{"compound": "α-cristobalite SiO2(101) surface with 4.9 NH2 groups per nm²", "system": "reacted CO (turned into CH2NO (with NH2 from the slab, on Si)), 0.61 nm⁻² coverage", "method": "r²SCAN on r²SCAN+rVV10 geometries", "remark": "one of several forms of this termination; the surface is metastable, as it has a lower form; other products may be lower", "adsorption-induced vacuum level shift ΔE_vac (relative to the surface without adsorbate) [eV]": 0.38}
{"compound": "hydroxyl-covered monoclinic HfO2(-111) with OH densities of 2.3 nm⁻² (terminal) and 2.3 nm⁻² (bridging)", "system": "adsorbed product of the step O-H* + Cu(hfac)(vtms) → O-Cu(vtms)* + Hhfac (vtms = vinyltrimethylsilane), 0.76 nm⁻² coverage", "method": "r²SCAN on r²SCAN+rVV10 geometries", "remark": "the product may have lower forms", "adsorption-induced vacuum level shift ΔE_vac (relative to the surface without adsorbate) [eV]": -0.48}